{"compound": "indium arsenide", "system": "As-site P (P_As), neutral charge state", "method": "HSE", "diagonal element of the isotropic on-site force-constant matrix of P [eV/Å²]": 10.0}
{"compound": "zinc-blende Ge0.5Si0.5", "space_group": "F-43m, No. 216", "system": "Ge-site P (P_Ge), ordered approximant, net defect charge +1 e", "method": "HSE", "diagonal element of the isotropic on-site force-constant matrix of P [eV/Å²]": 12.6}